## SiHCl3/a-Al2O3 with 7.2 surface OH groups per nm², coverage 0.90 per nm², intact
r2SCAN+rVV10 results
remark: one small patch, and a learned potential made the glass; the surface is metastable, as it has a lower form; at best metastable, as a reacted form is lower in r2SCAN+rVV10; a bond of the surface opens
shortest Si_ads–O_surf bond distance: 1.85 Å
shortest O-H···Cl hydrogen bond length, from surface H to acceptor Cl: 2.17 Å
largest change in d(Si–Cl) from the free to the adsorbed molecule: 0.248 Å
largest change in d(Si–H) from the free to the adsorbed molecule: 0.007 Å

## Si2Cl6 on hydroxylated wz-ZnO(10-10) (3.0 terminal OH, 3.0 bridging OH, 3.0 H2O per nm²), coverage 0.75 per nm², intact
r2SCAN+rVV10 results
remark: at best metastable, as a reacted form is lower in r2SCAN+rVV10; a bond of the surface opens
shortest Si_ads–O_surf bond distance: 1.66 Å
shortest O-H···Cl hydrogen bond length, from surface H to acceptor Cl: 2.30 Å
largest change in d(Si–Cl) from the free to the adsorbed molecule: 0.228 Å
maximum change in Si–Si bond length upon adsorption: 0.049 Å

## SiH2I2 adsorbed on hydroxylated hexagonal La2O3(0001), with 10.0 OH per nm², coverage 0.83 per nm², intact
r2SCAN+rVV10 results
remark: partly dissociated, with a bond stretched by over 18%; distant slab atoms move, so it may depend on the cell's size; one of several forms of this termination; the surface is metastable, as it has a lower form; at best metastable, as a reacted form is lower in r2SCAN+rVV10; a bond of the surface opens
shortest Si_ads–O_surf bond distance: 1.70 Å
shortest O-H···I hydrogen bond length, from surface H to acceptor I: 2.64 Å
largest change in d(I–Si) from the free to the adsorbed molecule: 0.493 Å
largest change in d(Si–H) from the free to the adsorbed molecule: 0.024 Å

## SiF2 adsorbed on hydroxylated anatase TiO2(001), with 4.7 terminal OH per nm², coverage 0.78 per nm², intact
r2SCAN+rVV10 results
remark: the gap nearly closes, so it's sensitive to the cell and method; the real surface's reconstruction is left out; a bond of the surface opens
shortest Si_ads–O_surf bond distance: 1.71 Å
largest change in d(Si–F) from the free to the adsorbed molecule: -0.018 Å